Calculated properties

| Formula | Symmetry | Case | Functional | Remark | Calculated largest spacing between adjacent energy levels near the Fermi level [eV] | Calculated HOMO-LUMO energy gap ΔEHL [eV] |
|---|---|---|---|---|---|---|
| Ba2LaTaO6 | C2/m | strontium at the lanthanum position, 1 in 4 | RS-DDH | doubtful: the k-mesh, or the interpolation on it, may be too coarse | 4.832 | 0.431 |